Calculated properties

CH2CHCCH on Ir(100) | detailed balance with unit sticking on r2SCAN+rVV10//rev-vdW-DF2 (remark: the same calculation in rev-vdW-DF2 missed its lab check on binding energies) | base-10 logarithm of the desorption rate constant in s⁻¹ at 200 °C -33.4 | base-10 logarithm of the desorption rate constant in s⁻¹ at 300 °C -24.2 | base-10 logarithm of the desorption rate constant in s⁻¹ at 400 °C -17.7
AlHCl2 adsorbate on D0₂₃-type ZrAl3(110), Al termination | detailed balance with unit sticking on rev-vdW-DF2 (remark: this method missed its lab check on binding energies) | base-10 logarithm of the desorption rate constant in s⁻¹ at 200 °C -5.3 | base-10 logarithm of the desorption rate constant in s⁻¹ at 300 °C -1.4 | base-10 logarithm of the desorption rate constant in s⁻¹ at 400 °C 1.2
cyclo[C(CH2CH3)CH2CH2CH2CH] adsorbed on Co/Si-terminated CoSi2(110) | detailed balance with unit sticking on optB88-vdW//rev-vdW-DF2 (remark: the same calculation in rev-vdW-DF2 missed its lab check on binding energies) | base-10 logarithm of the desorption rate constant in s⁻¹ at 200 °C 5.2 | base-10 logarithm of the desorption rate constant in s⁻¹ at 300 °C 7.5 | base-10 logarithm of the desorption rate constant in s⁻¹ at 400 °C 9.1
HCHO on η2-CuAl(001), Al/Cu termination, axes chosen so that b < c < a | detailed balance with unit sticking on RPBE//rev-vdW-DF2 (remark: the same calculation in rev-vdW-DF2 missed its lab check on binding energies) | base-10 logarithm of the desorption rate constant in s⁻¹ at 200 °C 0.8 | base-10 logarithm of the desorption rate constant in s⁻¹ at 300 °C 3.6 | base-10 logarithm of the desorption rate constant in s⁻¹ at 400 °C 5.5
CH3Cl adsorbed on Mo/Si-terminated tetragonal MoSi2(110) | detailed balance with unit sticking on r2SCAN+rVV10//rev-vdW-DF2 (remark: the same calculation in rev-vdW-DF2 missed its lab check on binding energies) | base-10 logarithm of the desorption rate constant in s⁻¹ at 200 °C 7.5 | base-10 logarithm of the desorption rate constant in s⁻¹ at 300 °C 8.8 | base-10 logarithm of the desorption rate constant in s⁻¹ at 400 °C 9.7
AlCl adsorbed on Al/Ru-terminated RuAl(110) | detailed balance with unit sticking on optB88-vdW//rev-vdW-DF2 (remark: the same calculation in rev-vdW-DF2 missed its lab check on binding energies) | base-10 logarithm of the desorption rate constant in s⁻¹ at 200 °C -14.8 | base-10 logarithm of the desorption rate constant in s⁻¹ at 300 °C -9.5 | base-10 logarithm of the desorption rate constant in s⁻¹ at 400 °C -5.8
AlCl3 adsorbed on θ-CuAl2(101) (Al/Cu-terminated) | detailed balance with unit sticking on optB88-vdW//rev-vdW-DF2 (remark: the same calculation in rev-vdW-DF2 missed its lab check on binding energies) | base-10 logarithm of the desorption rate constant in s⁻¹ at 200 °C -0.4 | base-10 logarithm of the desorption rate constant in s⁻¹ at 300 °C 2.4 | base-10 logarithm of the desorption rate constant in s⁻¹ at 400 °C 4.3
adsorbed CH3C(CH3)NH on Al-terminated NiAl(100) | detailed balance with unit sticking on optB88-vdW//rev-vdW-DF2 (remark: the same calculation in rev-vdW-DF2 missed its lab check on binding energies) | base-10 logarithm of the desorption rate constant in s⁻¹ at 200 °C -8.3 | base-10 logarithm of the desorption rate constant in s⁻¹ at 300 °C -3.6 | base-10 logarithm of the desorption rate constant in s⁻¹ at 400 °C -0.3
adsorbed HCl on Al-terminated Ni2Al3(10-11) | detailed balance with unit sticking on rev-vdW-DF2 (remark: this method missed its lab check on binding energies; some starts fell apart, so it may be short-lived) | base-10 logarithm of the desorption rate constant in s⁻¹ at 200 °C 11.2 | base-10 logarithm of the desorption rate constant in s⁻¹ at 300 °C 11.6 | base-10 logarithm of the desorption rate constant in s⁻¹ at 400 °C 11.8
PtF3 adsorbed on Pt(111) | detailed balance with unit sticking on r2SCAN+rVV10//rev-vdW-DF2 (remark: the same calculation in rev-vdW-DF2 missed its lab check on binding energies) | base-10 logarithm of the desorption rate constant in s⁻¹ at 200 °C -23.8 | base-10 logarithm of the desorption rate constant in s⁻¹ at 300 °C -16.5 | base-10 logarithm of the desorption rate constant in s⁻¹ at 400 °C -11.4
EtCpH adsorbed on the Rh(100) surface, EtCpH: 1-ethylcyclopentadiene | detailed balance with unit sticking on rev-vdW-DF2 (remark: this method missed its lab check on binding energies) | base-10 logarithm of the desorption rate constant in s⁻¹ at 200 °C -9.9 | base-10 logarithm of the desorption rate constant in s⁻¹ at 300 °C -4.9 | base-10 logarithm of the desorption rate constant in s⁻¹ at 400 °C -1.4
Al(Me-amd)(CH3)2 on nickel (111), Me-amd: N,N'-dimethylacetamidinate | detailed balance with unit sticking on optB88-vdW//rev-vdW-DF2 (remark: the same calculation in rev-vdW-DF2 missed its lab check on binding energies) | base-10 logarithm of the desorption rate constant in s⁻¹ at 200 °C 1.0
cyclo[CH(SiH3)CHCHCHCH] adsorbed on Si-terminated Mo5Si3(110) | detailed balance with unit sticking on rev-vdW-DF2 (remark: this method missed its lab check on binding energies; some starts fell apart, so it may be short-lived) | base-10 logarithm of the desorption rate constant in s⁻¹ at 200 °C 0.7 | base-10 logarithm of the desorption rate constant in s⁻¹ at 300 °C 4.0 | base-10 logarithm of the desorption rate constant in s⁻¹ at 400 °C 6.3
SiH3Br surface species on ScSi(010) with Sc and Si in the topmost layer (axis lengths c < a < b) | detailed balance with unit sticking on r2SCAN+rVV10//rev-vdW-DF2 (remark: the same calculation in rev-vdW-DF2 missed its lab check on binding energies; some starts fell apart, so it may be short-lived) | base-10 logarithm of the desorption rate constant in s⁻¹ at 200 °C -2.6 | base-10 logarithm of the desorption rate constant in s⁻¹ at 300 °C 0.7 | base-10 logarithm of the desorption rate constant in s⁻¹ at 400 °C 2.9